Calculations on a V_O–2H complex near the a-SiO2/a-InGaZnO4 interface in model 2 (depth in a-InGaZnO4 = 1.3 Å, relative to interface 2) with r2SCAN (remark: one site in one model; the glass itself may hold the carrier; the passivant doesn't stay bonded at the defect; an unsure charge correction; the same calculation in HSE06 missed its lab check) yield a transition level above valence band of amorphous InGaZnO4 (+4/+2) of 1.42 eV.